{"compound": "cuprite Cu₂O", "system": "point defect P_Cu", "method": "r2SCAN with HSE06 band edges", "remark": "spin-orbit coupling matters here, and is left out", "ε(+/2+) − Ev [eV]": 0.36, "Ec − ε(+/2+) [eV]": 1.67}
{"compound": "O_i defect in amorphous In-Zn oxide, cation ratio In:Zn = 5:1", "system": "at a site where it rests at charge 0 as a peroxide ion, with O bonded to In at 2.31 Å, In at 2.36 Å, In at 2.42 Å, and O bonded to Zn at 2.06 Å, In at 2.20 Å, In at 2.39 Å", "method": "HSE06 (relaxed in HSE06)", "remark": "a learned potential made the glass; not checked against measurements, and a related check on crystals missed; one site in one model", "ε(2-/0) − Ev [eV]": 1.77}
{"compound": "As₂Se₃", "space_group": "C2/m, No. 12", "system": "point defect Siᵢ", "method": "r2SCAN+rVV10 with HSE06 band edges", "remark": "a lower state may be missing; a charge may not be stable; this method missed its lab check", "ε(+/2+) − Ev [eV]": 0.78, "Ec − ε(+/2+) [eV]": 0.28, "ε(0/+) − Ev [eV]": 0.81, "Ec − ε(0/+) [eV]": 0.26}
{"compound": "GaInO₄Zn", "space_group": "P2/m, No. 10", "system": "V_In-N_O pair, with its cations ordered, in its lowest form at each charge", "method": "DFT-HSE06", "remark": "its two charges lie on unlike sites or axes; one charge is only metastable; not checked against measurements", "ε(0/+) − Ev [eV]": 2.30, "pressure coefficient of the (+1/0) transition level relative to the valence band maximum [meV/GPa]": 10, "rate of change with pressure of EC − ET for the (+1/0) level [meV/GPa]": 13}
{"compound": "HfO₄Zr", "space_group": "Cmmm, No. 65", "system": "point defect Fᵢ", "method": "DFT-HSE06", "remark": "a lower state may be missing; the guest may have taken a host atom's site; the host's gap may be too narrow; this method missed its lab check", "ε(-/+) − Ev [eV]": 2.00, "Ec − ε(-/+) [eV]": 3.32}
{"compound": "interstitial Cu atom in amorphous hydrogenated silicon carbonitride, a-SiCN:H, containing 39 at.% H", "system": "mean over cells' lowest sites", "method": "HSE06 on r2SCAN geometries", "remark": "not checked against measurements; the glass is a bond-switching model", "ε(-/+) − Ev [eV]": 2.47}
{"compound": "beta-N₄Si₃", "space_group": "P6₃/m, No. 176", "system": "point defect Taᵢ, in its lowest form at each charge", "method": "DFT-r2SCAN", "remark": "not checked against measurements", "ε(+/2+) − Ev [eV]": 2.48, "pressure coefficient of the (+2/+1) transition level relative to the valence band maximum [meV/GPa]": 0, "rate of change with pressure of EC − ET for the (+2/+1) level [meV/GPa]": 15}
{"compound": "O₂Zr", "space_group": "P4₂/nmc, No. 137", "system": "point defect Pd_Zr", "method": "DD-RSH-CAM", "remark": "less sure for a partly filled d or f shell; an unsure finite-size correction", "ε(2+/6+) − Ev [eV]": 1.59, "Ec − ε(2+/6+) [eV]": 5.08}
{"compound": "Mg atom dissolved interstitially in amorphous LaAlO₃", "system": "mean over cells' lowest sites", "method": "r2SCAN+rVV10 on r2SCAN geometries", "remark": "not checked against measurements; a learned potential made the glass; charge or spin leaves the guest in some cells; a charge between them is left out, as it didn't stay on the guest", "ε(0/2+) − Ev [eV]": 3.77}
{"compound": "tungstenite (S₂W)", "space_group": "P6₃/mmc, No. 194", "system": "point defect Pd_W", "method": "G0W0 from r2SCAN + r2SCAN+rVV10 relaxation energies", "remark": "less sure for a partly filled d or f shell; a charge may not be stable; a doubtful quasiparticle; not converged with the cell's size; not checked against measurements", "ε(0/+) − Ev [eV]": 0.05, "ε(2-/-) − Ev [eV]": 1.54}
{"compound": "Cl atom adsorbed on the surface of a freestanding 1T-HfSe₂ monolayer", "method": "DFT-HSE06", "remark": "a shallow level, mostly set by the cell's size; depends on the cell's size; one charge is never the lowest in HSE06 (negative U); such values missed their lab check", "ε(-/0) − Ev [eV]": 0.22, "Ec − ε(-/0) [eV]": 1.14, "charge-state transition energy E(0/-1) on the absolute vacuum scale [eV]": -5.92}
{"compound": "an adatom of Sb on free-standing monolayer 1T-SnSe2", "method": "rev-vdW-DF2", "remark": "a shallow level, mostly set by the cell's size; depends on the cell's size; such values missed their lab check", "ε(0/+) − Ev [eV]": 0.39, "Ec − ε(0/+) [eV]": 0.32, "charge-state transition energy E(+1/0) on the absolute vacuum scale [eV]": -5.78}